{"formula": "α-quartz SiO2", "case": "O_i center, charge -1, spin 1/2, about C1 symmetry, nucleus: O with 2 Si at 1.70 to 1.82 Å, part of the defect and with the most spin", "xc": "PBEsol on HSE06 geometries", "a_iso(¹⁷O) [MHz]": -9.82, "oxygen-17 anisotropic hyperfine constant b, defined by A∥ = a + 2b [MHz]": -84.3, "Voronoi spin population of the atom [electrons]": 0.512}